Crystal & Symmetry & Case & Theory & Calculated largest energy gap near the Fermi level [eV] & Calculated energy gap between occupied and unoccupied states [eV] \\
\hline
CaY2Se4 & P2/m & neutral Y-on-Ca antisite, 28-atom cell & r2SCAN+D3(BJ) & 1.394 & 0.000 \\